Computed values

## TiRhZnIn in F-43m
r2SCAN results
shear modulus: 19.5 GPa
Young's modulus: 56.1 GPa
Poisson ratio: 0.44
density: 8.69 g/cm³
hydrostatic bulk modulus: 150 GPa
universal anisotropy index: 41